First-principles data

When 1-hexyne adsorbed on bare Ru(0001) surface (1.01 nm² periodic slab model) is calculated with r²SCAN+rVV10, the minimum interatomic distance between C of the adsorbed molecule and Ru of the substrate surface is 2.13 Å, the largest relative increase in intramolecular C–C bond length on adsorption is 19 % and the q<sub>Bader</sub> of the adsorbed molecule is -0.67 e.